fluorinated monoclinic HfO2(-111), with 18.3 F per nm², one impact of a neutral 25 eV Cl atom, incident along the normal, on a line that passes 1.14 Å from F 1.0 Å above the top and 1.30 Å from Hf 0.5 Å below the top, slab at 0 K; r²SCAN molecular dynamics (remark: one trajectory, not a mean); energy of the most energetic F recoil in the target: 4.91 eV